Calculated properties

Compound  Space group  Method  Plasma energy [eV]  Fermi-surface rms average of vF [×10⁵ m/s]  ρ0λ product [×10⁻¹⁶ Ω m²]  Minimum plasma frequency [eV]  Maximum Drude plasma frequency [eV]  Resistivity–mean free path product along the best axis [×10⁻¹⁶ Ω m²]
tungsten phosphide  P-6m2  r2SCAN  6.00  7.48  10.6  5.60  6.72  8.24